{"formula": "Pd3Bi2AlBr2", "sg": "I-4m2", "case": "same cell size and shape as Pd3Bi2AlI2", "xc": "PBE+D3(BJ)", "average nearest-neighbor distance [Å]": 2.797, "⟨d⟩ from the Br site to its 2 NNs [Å]": 2.941}
{"formula": "Sr3HfTi2O9", "sg": "P4/mmm", "case": "+2% biaxial strain in (001), no Poisson relaxation", "xc": "DFT-PBE", "average nearest-neighbor distance [Å]": 2.164, "shortest O–neighbor distance in the first coordination shell [Å]": 1.927, "largest O–ligand distance in the first coordination shell [Å]": 2.111}
{"formula": "ZrSnS2Se2", "case": "sheet, biaxial strain ε_∥ = +2%", "xc": "DFT-PBEsol", "average nearest-neighbor distance [Å]": 2.619, "out-of-plane distance between the outermost atoms [Å]": 3.163, "shortest S–neighbor distance in the first coordination shell [Å]": 2.561, "largest S–ligand distance in the first coordination shell [Å]": 2.665}
{"formula": "ordered Cd0.2Hg0.2Zn0.6S", "sg": "R3m", "case": "+1.6% biaxial strain in (0001), no Poisson relaxation", "xc": "DFT-r2SCAN", "average nearest-neighbor distance [Å]": 2.405, "shortest Cd–neighbor distance in the first coordination shell [Å]": 2.518, "largest Cd–ligand distance in the first coordination shell [Å]": 2.538}
{"formula": "strontium aluminum tantalate (Sr2AlTaO6)", "sg": "P4/mmm", "case": "+2% biaxial strain in (001), no Poisson relaxation", "xc": "DFT-PBEsol", "average nearest-neighbor distance [Å]": 2.101, "shortest Ta–neighbor distance in the first coordination shell [Å]": 1.959, "largest Ta–ligand distance in the first coordination shell [Å]": 2.001}
{"formula": "wurtzite magnesium oxide", "case": "+2% biaxial strain in (10-10), no Poisson relaxation", "xc": "DFT-PBE", "average nearest-neighbor distance [Å]": 2.013, "shortest O–neighbor distance in the first coordination shell [Å]": 2.013, "largest O–ligand distance in the first coordination shell [Å]": 2.028}
{"formula": "ordered Cd0.25Zn0.75Se", "sg": "P-43m", "case": "same cell size and shape as CdZn3S4", "xc": "DFT-PBEsol", "average nearest-neighbor distance [Å]": 2.355, "⟨d⟩ from the Se site to its 4 NNs [Å]": 2.374}
{"formula": "gallium nitride (GaN)", "case": "+3% biaxial strain in (0001), no Poisson relaxation", "xc": "DFT-PBEsol", "average nearest-neighbor distance [Å]": 1.975, "shortest Ga–neighbor distance in the first coordination shell [Å]": 1.975, "largest Ga–ligand distance in the first coordination shell [Å]": 1.990}
{"formula": "Li2TiWO6", "sg": "R3", "case": "-2.25% axial strain along [0001] at fixed cross-section", "xc": "DFT-PBE", "average nearest-neighbor distance [Å]": 1.888, "shortest Li–neighbor distance in the first coordination shell [Å]": 2.032, "largest Li–ligand distance in the first coordination shell [Å]": 2.268}
{"formula": "YNbN2Br2", "case": "sheet", "xc": "DFT-PBEsol", "average nearest-neighbor distance [Å]": 2.303, "out-of-plane distance between the outermost atoms [Å]": 6.026, "a-axis length [Å]": 3.584, "lattice parameter b [Å]": 4.034, "⟨d⟩ from the Y site to its 4 NNs [Å]": 2.272}
{"formula": "AgCuSn2", "sg": "P3m1", "case": "same cell size and shape as AgCuAl2", "xc": "DFT-PBEsol", "average nearest-neighbor distance [Å]": 2.559, "⟨d⟩ from the Sn site to its 12 NNs [Å]": 2.841}
{"formula": "Y2Ru3Ni", "sg": "R-3m", "case": "+3% biaxial strain in (11-20), no Poisson relaxation", "xc": "DFT-PBEsol", "average nearest-neighbor distance [Å]": 2.768, "shortest Ni–neighbor distance in the first coordination shell [Å]": 2.670, "largest Ni–ligand distance in the first coordination shell [Å]": 2.689}
{"formula": "ruthenium(IV) oxide (RuO2)", "case": "sheet", "xc": "DFT-r2SCAN", "average nearest-neighbor distance [Å]": 1.991, "out-of-plane distance between the outermost atoms [Å]": 1.796, "a-axis length [Å]": 3.078, "⟨d⟩ from the Ru site to its 6 NNs [Å]": 1.991}
{"formula": "LiSrLaNb3O9", "sg": "P3m1", "case": "same cell size and shape as LiSrLaTi3O9", "xc": "DFT-PBE", "average nearest-neighbor distance [Å]": 2.074, "⟨d⟩ from the Nb site to its 6 NNs [Å]": 1.964}
{"formula": "ordered PtPdGe0.5Si1.5", "sg": "Pm", "case": "-3.6% axial strain along [100] at fixed cross-section", "xc": "DFT-r2SCAN", "average nearest-neighbor distance [Å]": 2.412, "shortest Pt–neighbor distance in the first coordination shell [Å]": 2.395, "largest Pt–ligand distance in the first coordination shell [Å]": 2.979}
{"formula": "HfSSe", "sg": "P3m1", "case": "+4.5% axial strain along [0001] at fixed cross-section", "xc": "PBE+D3(BJ)", "average nearest-neighbor distance [Å]": 2.583, "shortest Hf–neighbor distance in the first coordination shell [Å]": 2.537, "largest Hf–ligand distance in the first coordination shell [Å]": 2.673}
{"formula": "In3As2Sb", "sg": "P3m1", "case": "+1.5% axial strain along [11-20] at fixed cross-section", "xc": "DFT-PBEsol", "average nearest-neighbor distance [Å]": 2.673, "shortest Sb–neighbor distance in the first coordination shell [Å]": 2.776, "largest Sb–ligand distance in the first coordination shell [Å]": 2.830}
{"formula": "4H-silver", "sg": "P63/mmc", "case": "+2.25% shear, axes [1-100] and [0001]", "xc": "DFT-PBE", "average nearest-neighbor distance [Å]": 2.919, "shortest Ag–neighbor distance in the first coordination shell [Å]": 2.919, "largest Ag–ligand distance in the first coordination shell [Å]": 2.982}
{"formula": "SbAsF6", "sg": "Pm", "case": "+1.8% shear, axes [100] and [010]", "xc": "PBE+D3(BJ)", "average nearest-neighbor distance [Å]": 1.880, "shortest F–neighbor distance in the first coordination shell [Å]": 1.784}
{"formula": "PbSn3O4", "case": "sheet", "xc": "DFT-PBEsol", "average nearest-neighbor distance [Å]": 2.226, "out-of-plane distance between the outermost atoms [Å]": 2.442}
{"formula": "Pb2SnGe", "sg": "P-4m2", "case": "-3% uniaxial strain along [110], other dimensions held", "xc": "DFT-r2SCAN", "average nearest-neighbor distance [Å]": 2.782, "shortest Sn–neighbor distance in the first coordination shell [Å]": 2.875, "largest Sn–ligand distance in the first coordination shell [Å]": 2.875}
{"formula": "BaSr2Ru3O9", "sg": "P4/mmm", "case": "+1% biaxial strain in (100), no Poisson relaxation", "xc": "DFT-PBEsol", "average nearest-neighbor distance [Å]": 2.133, "shortest Sr–neighbor distance in the first coordination shell [Å]": 2.749, "largest Sr–ligand distance in the first coordination shell [Å]": 2.797}
{"formula": "MnCoSn2O6", "sg": "R3", "case": "-3.6% biaxial strain in (0001), no Poisson relaxation", "xc": "DFT-PBEsol", "average nearest-neighbor distance [Å]": 1.991, "shortest O–neighbor distance in the first coordination shell [Å]": 1.968, "largest O–ligand distance in the first coordination shell [Å]": 2.177}
{"formula": "HgB2TiO6", "sg": "R-3", "case": "+1.5% biaxial strain in (0001), no Poisson relaxation", "xc": "DFT-PBEsol", "average nearest-neighbor distance [Å]": 1.549, "shortest B–neighbor distance in the first coordination shell [Å]": 1.386, "largest B–ligand distance in the first coordination shell [Å]": 1.386}
{"formula": "BaTiO3", "sg": "Pm-3m", "case": "on the lattice of PbTiO3", "xc": "DFT-PBEsol", "average nearest-neighbor distance [Å]": 2.123, "⟨d⟩ from the Ba site to its 12 NNs [Å]": 2.773}
{"formula": "LaScAl2O6", "sg": "Imm2", "case": "+1.5% axial strain along [001] at fixed cross-section", "xc": "DFT-r2SCAN", "average nearest-neighbor distance [Å]": 1.970, "shortest Al–neighbor distance in the first coordination shell [Å]": 1.874, "largest Al–ligand distance in the first coordination shell [Å]": 1.972}
{"formula": "PbSi4Ge5", "sg": "I-4m2", "case": "+2% biaxial strain in (001), no Poisson relaxation", "xc": "DFT-r2SCAN", "average nearest-neighbor distance [Å]": 2.475, "shortest Si–neighbor distance in the first coordination shell [Å]": 2.445, "largest Si–ligand distance in the first coordination shell [Å]": 2.462}
{"formula": "Li2FeO3", "sg": "C2/m", "case": "+2% biaxial strain in the (001) plane, other dimensions held", "xc": "DFT-PBEsol", "average nearest-neighbor distance [Å]": 1.936, "shortest Li–neighbor distance in the first coordination shell [Å]": 1.991, "largest Li–ligand distance in the first coordination shell [Å]": 2.185}
{"formula": "Pt2CoNiSi4", "sg": "Pm", "case": "same cell size and shape as Pt2PdNiSi4", "xc": "DFT-PBE", "average nearest-neighbor distance [Å]": 2.387, "⟨d⟩ from the Co site to its 10 NNs [Å]": 2.620}
{"formula": "MgSnO2I2", "sg": "Pmm2", "case": "same cell size and shape as MgGeO2I2", "xc": "PBE+D3(BJ)", "average nearest-neighbor distance [Å]": 2.305, "⟨d⟩ from the Sn site to its 4 NNs [Å]": 2.088}
{"formula": "ordered Ga0.5Al0.5N", "sg": "R3m", "case": "+3% biaxial strain in (11-20), no Poisson relaxation", "xc": "DFT-PBEsol", "average nearest-neighbor distance [Å]": 1.943, "shortest N–neighbor distance in the first coordination shell [Å]": 1.935, "largest N–ligand distance in the first coordination shell [Å]": 2.008}
{"formula": "SnSi2O6", "sg": "C222", "case": "same cell size and shape as GeSi2O6", "xc": "DFT-PBE", "average nearest-neighbor distance [Å]": 1.639, "⟨d⟩ from the Sn site to its 4 NNs [Å]": 1.930}